Mg at the Cu(111)/Ta2N(0001) coincidence interface (trigonal Ta2N, Ta-terminated), substituting on the most compressed Cu site, one solute atom per 0.72 nm², matched at 13:9 surface cells, rotated by 13.9°, Ta2N strained by -1.2% and -1.2% / DFT-r2SCAN (remark: not checked against measurements; an idealized interface, with no sites tried inside the Ta2N) / segregation energy from substitutional solution in bulk copper (negative when the solute is bound): 0.56 eV
the reaction MoOCl3(g) + 3/2 CH3OH(g) → Mo(s) + 3/2 HCHO(g) + 1/2 O2(g) + 3 HCl(g) / RPBE//rev-vdW-DF2 (remark: this method missed its lab check, putting depositions too far uphill) / reaction energy (electronic): 4.63 eV / reaction free energy at 200 °C with each gas at 1 bar: 2.83 eV / reaction free energy at 300 °C with each gas at 1 bar: 2.54 eV / reaction free energy at 400 °C with each gas at 1 bar: 2.25 eV
AlH(N(CH3)3)* → Al(N(CH3)3)* + H* on Rh(111) / optB88-vdW//rev-vdW-DF2 (remark: the same calculation in rev-vdW-DF2 missed its lab check) / activation barrier relative to the adsorbed reactant: 0.06 eV
In-substituted polar orthorhombic HfO2 with In on 6.25% of cation sites and 1.56% of the O sites vacant to compensate it, (111) film at -2% biaxial strain, one quasi-random Hf30In2O63 cell, single domain, axis 1 the long one and 3 along the polarization as counted from fluorite / DFT-PBEsol (remark: not checked against measurements) / effective d33 of a film clamped by its substrate, along the film normal: -2.66 pm/V